formula & symmetry & case & functional & remark & result \\
\hline
L12 Ni3Pt & - & Ga-for-Pt substitution, 1 in every 8 substituted & MACE-MPA-0 (machine-learned potential) & - & ΔE_sub -0.84 eV \\
hexagonal PdLaLi & P-62m & - & DFT (PBEsol) & - & calculated bandgap energy 0.00 eV \\
Cr3B2 & P4/mbm & (101) surface, 8.9 Å film & hybrid DFT (HSE06) & doubtful: it includes the strain energy of another functional's geometry & surface energy γ 4.03 J/m2 \\
cubic NbBaO3 & - & As-for-Nb substitution, 1 in every 7 substituted & hybrid DFT (HSE06) & - & density of states within about 0.4 eV of the Fermi energy 0.151 states/eV per atom \\